Calculated properties

Crystal & Symmetry & Functional & Remark & Energy of mixing ΔE$_{mix}$ (reference states: CaBi$_2$TiO$_6$ and CaSb$_2$TiO$_6$, both in space group R3) [meV/atom] \\
\hline
CaBiSbTiO$_6$ & R3, No. 146 & rev-vdW-DF2+U & doubtful: the cell and its end members may not have kept one structure & 19.06 \\